Computed values

When rock-salt CsH in Fm-3m is calculated with DFT (r2SCAN), the heat of formation is -0.25 eV per atom. Measurements on CsH (Fm-3m) find a formation enthalpy of -12 kcal/mol, or -0.26 eV/atom (298 K).